According to HISS, an amorphous Al<sub>2</sub>O<sub>3</sub>/bixbyite In<sub>2</sub>O<sub>3</sub>(001) heterostructure containing a near-interface Al_In center with extra H (1.1 Å into the bixbyite In2O3 from interface 1) (remark: one site in one model; shallow levels aren't counted) has a q (stable for all E<sub>F</sub> in the bixbyite In<sub>2</sub>O<sub>3</sub> gap) of 1 e.